Simulation summary

Crystal; Case; Functional; Remark; EB(Ti 2p3/2) − EB(substrate Ti 2p3/2) [eV]
clean (101) face of TiO2 in the anatase structure; "surface Ti atom (bonded to 5 O, and to Cl of the adsorbate; 0.7 Å below the adsorbate-free surface's top heavy atom) beside intact adsorbed AlMe2Cl, areal coverage of 0.86 per square nanometer"; PBEsol ΔSCF on r2SCAN+rVV10 geometries; "its lab check passed, but had no case like this; less sure, as electrons probably drifted into a level that the hole pulls down; less sure for a transition metal in a compound"; -0.02
bare (100) face of TiN; "surface Ti atom (bonded to 5 N, and to C of the adsorbate; 0.1 Å below the adsorbate-free surface's top heavy atom) beside the adsorbed product of the step W(CO)6 → W(CO)5* + CO*, areal coverage of 0.86 per square nanometer"; RPBE ΔSCF on r2SCAN+rVV10 geometries; "its lab check passed, but had no case like this; the program warned about the relaxation's electronic state; the product may have lower forms"; -0.09